Computed values

crystal & space group & system & functional & remark & result \\
\hline
α-bismuth triborate & C2 & neutral missing oxygen atom (V(O)) (site 2 of 3), 30-atom supercell & DFT-r2SCAN & - & maximum host-atom displacement 0.564 Å \\
YTeCl(112̄0) & P6₃mc & d_slab = 6.4 Å & DFT-r2SCAN & - & mean nearest-neighbour (NN) spacing 2.727 Å; distance between the top and bottom atomic planes of the slab 4.913 Å; smallest interatomic separation 2.611 Å \\
ordered Ga₀.₅Al₀.₅As & P1 & - & AM05 & - & theoretical width of the largest electronic gap close to EF 1.317 eV; theoretical electronic gap between occupied and empty levels 1.317 eV \\
Na6SnWO8 & P2 & neutral Na vacancy (site 2 of 6), 32-atom cell & DFT-r2SCAN & - & M_tot per cell 1 μ_B; largest local magnetic moment (spin contribution) 0.270 μ_B \\
Nb₅Hf₃N₈ & Pmm2 & - & DFT-PBEsol & - & unit-cell edge length a 3.016 Å; b-axis lattice constant 10.94 Å; c lattice constant 5.232 Å \\
WMoGe2Si2 & Amm2 & (010) surface, 7.0 Å film & DFT-PBE & doubtful & density of states within about 0.2 eV of the Fermi energy 0.689 states/eV per atom \\
InGaAsSb & R3m & (11-20) surface, 4.3 Å film & DFT (LDA) & - & mean nearest-neighbour (NN) spacing 2.500 Å; distance between the top and bottom atomic planes of the slab 3.102 Å; smallest interatomic separation 2.393 Å \\
Al₂AgTi & P4/mmm & neutral missing silver atom (V(Ag)), 32-atom host supercell, chemical potentials taken from the elemental phases & RPBE & doubtful: it includes the strain energy of another functional's geometry & formation energy 0.3 eV \\